First-principles data

*HCN → *CN + *H over Pt(111) / RPBE//rev-vdW-DF2 (remark: not checked against measurements) / ΔEr (each adsorbed species calculated separately): 0.24 eV
zinc blende AlN with Ca on 2.08% of the cation sites and O on 2.08% of the anion sites, stress-free, one quasi-random Al47CaN47O cell / r²SCAN+rVV10 / Bader charge of Al (average): 2.49 e / Bader charge of Ca (average): 1.42 e / Bader charge of N (average): -2.48 e / Bader charge of O (average): -1.74 e